Simulation summary

We ran MS2 on TaWO4 (space group I-4m2) and found that its density of states within about 0.2 eV of the Fermi level is 0.223 states/eV per atom.
When FeScLa₂O₆ (space group #123) (on the lattice of La2ScAlO6) is calculated with DFT (LDA), the density of states within about 0.2 eV of the Fermi level is 0.364 states/eV per atom, the spin polarisation near the Fermi level is -79.02 % and the largest spin moment on one atom is 2.006 μB.
When Fe₂CrHf (space group #123) (-1.2% uniaxial strain along [001]) is calculated with DFT (LDA), the density of states within about 0.2 eV of the Fermi level is 1.107 states/eV per atom and the mean Fermi velocity is 2.087 10⁵ m/s.
We ran PW91 on SnCuMg (space group #216) and found that its density of states within about 0.2 eV of the Fermi level is 0.354 states/eV per atom and its mean Fermi velocity is 9.684 10⁵ m/s.